{"formula": "CF2 adsorbed on hydroxylated monoclinic HfO2(-111), with 2.3 terminal OH, 2.3 bridging OH and 2.3 H2O per nm²", "case": "coverage 0.76 per nm², reacted: split into CF (on O) and F (on Hf), 1 C-F bond opened", "xc": "ωB97M-V//r²SCAN+rVV10", "remark": "not checked against measurements; other products may be lower", "ΔE_ads, reactive, from the gas phase (exothermic < 0) [eV]": -2.12}